Calculated properties

The (1 1 0) surface plane of tetragonal AgAl2Co (P4mm) (d_slab = 4.5 Å) was studied in PBEsol, where its γ_surf equals 1.28 J m⁻².